Calculated properties

compound & system & method & remark & result \\
\hline
the reaction Al(CH3CH(CH2)CH3)F* → Al(CH3CH(CH2)CH3)* + F* on Al-terminated Al3Ti(110) & - & rev-vdW-DF2 & this method missed its lab check & ETS − EIS, with the adsorbed reactant as initial state 0.52 eV \\
dissociation step *CHC → *CH + *C on the Al-terminated (110) facet of Al3Ta & - & harmonic transition-state theory on RPBE//rev-vdW-DF2 & the saddle has no imaginary mode on a rigid slab & 200 °C forward rate constant, log10(k/s⁻¹) -0.3; 300 °C forward rate constant, log10(k/s⁻¹) 2.0; 400 °C forward rate constant, log10(k/s⁻¹) 3.7; lg(k_rev/s⁻¹) at 300 °C, site-normalised, unit coverages 9.8 \\
Si-terminated Mo5Si3(110) with an adlayer of (CH3)3CN & 1.68 nm² cell & rev-vdW-DF2 & at best metastable in rev-vdW-DF2; a forced packing, past saturation; may be far too high, as forms that rebuild the surface were set aside & surface work function at 6.0 adsorbates/nm² 4.08 eV; mean Bader partial charge summed over each adsorbate, at 6.0 adsorbates per square nanometer -1.14 e \\
beta-Si3N4 & silver interstitial, net spin 0 μB at charge +1 and 1 μB at charge 0 & HSE & - & mass-weighted displacement ΔQ between charge states +1 and 0 1.21 amu^½ Å; maximum atomic displacement between charge states +1 and 0 0.14 Å \\
the (43-73) twin boundary in hcp Ru & - & r²SCAN & not checked against measurements; a lower structure may exist; may depend on the cell's size & separation energy per unit area with respect to the crystal's relaxed free surfaces 5.11 J/m² \\
H3O⁺-promoted hydrolysis of the Si–F bond of Si(OH)F2-F in aqueous acid & 3 further explicit waters, etchant at 1 mol/L, associative path & ωB97M-V/SMD//B3LYP-D4 & this method missed its lab check; probably too high, as the hydronium must stay beside the bond & gas-phase electronic contribution to the activation free energy at 25 °C 111.9 kJ/mol; ΔΔG‡_solv (continuum model, 25 °C) -101.8 kJ/mol; vibrational zero-point term in the activation Gibbs energy at T = 25 °C 8.4 kJ/mol; thermal contribution to the activation enthalpy (excluding zero-point energy) at 25 °C -6.6 kJ/mol; entropy term (-TΔS) of the free energy barrier at 25 °C 64.9 kJ/mol \\
wurtzite AlN with charge-compensating vacancies on 2.08% of cation sites and 2.08% of N sites & stress-free, Al47N47 cell, single domain & r²SCAN+rVV10 & - & stiffness coefficient C11 371 GPa; stiffness coefficient C12 134 GPa; stiffness coefficient C13 102 GPa; stiffness coefficient C33 341 GPa; stiffness coefficient C44 112 GPa \\
an isolated pair of neutral V and In atoms & lowest electronic state found, head-on collision, by centre-of-mass energy & scalar-relativistic r²SCAN & not checked against measurements; r2SCAN's free V atom has a configuration that isn't the lowest in CCSD(T) & minimum internuclear distance at a collision energy of 1 eV 2.025 Å; minimum internuclear distance at a collision energy of 3 eV 1.894 Å; minimum internuclear distance at a collision energy of 10 eV 1.664 Å; minimum internuclear distance at a collision energy of 30 eV 1.398 Å; minimum internuclear distance at a collision energy of 100 eV 1.101 Å \\